Computed values

At the PBEsol+SOC + Landauer transport level, Cu at the Σ7 (321)[-111] symmetric tilt grain boundary in fcc Ir (substituting for Ir, 1.21 solute atoms per nm²) (remark: the same calculation in r2SCAN missed its lab check on pure metals' clean boundaries; may not be converged) shows an added area-specific resistance vs. the undoped boundary of 0.061 fΩ m², an area-specific resistance of 0.804 fΩ m², an electron reflection coefficient R (mean) of 60.6 % and an area-normalised Landauer conductance, G/A of 0.7534 ×10¹⁵ S/m².
According to PBEsol + Landauer transport, Cu at the Σ3 (112)[1-10] symmetric tilt grain boundary in fcc Al (substituting for Al, 2.56 solute atoms per nm²) (remark: the same calculation in r2SCAN missed its lab check on pure metals' clean boundaries; the solute changed the boundary's structure; may not be converged) has an added area-specific resistance vs. the undoped boundary of 0.014 fΩ m², an area-specific resistance of 0.309 fΩ m², an electron reflection coefficient R (mean) of 31.6 % and an area-normalised Landauer conductance, G/A of 1.023 ×10¹⁵ S/m².
According to LAK + Landauer transport, ruthenium substituted for silicon at the (101) twin boundary in MnP-structured NiSi (0.99 solute atoms/nm²) (remark: the same calculation in r2SCAN missed its lab check on pure metals' clean boundaries; a lower structure may exist; may not be converged) has an added area-specific resistance vs. the undoped boundary of 0.78 fΩ m², an area-specific resistance of 2.53 fΩ m², an electron reflection coefficient R (mean) of 61.0 % and an area-normalised Landauer conductance, G/A of 0.2408 ×10¹⁵ S/m².
According to LDA + Landauer transport, ruthenium at the Σ13 (320) symmetric tilt boundary about the [001] axis in fcc copper (on Cu sites, solute coverage 1.45 atoms/nm²) (remark: the same calculation in r2SCAN missed its lab check on pure metals' clean boundaries; what a magnetic solute adds depends strongly on the functional; the functionals differ on the solute's moment; may not be converged; its magnetic state is unsure) has an added area-specific resistance vs. the undoped boundary of 0.179 fΩ m², an area-specific resistance of 0.293 fΩ m², an electron reflection coefficient R (mean) of 25.5 % and an area-normalised Landauer conductance, G/A of 0.8700 ×10¹⁵ S/m².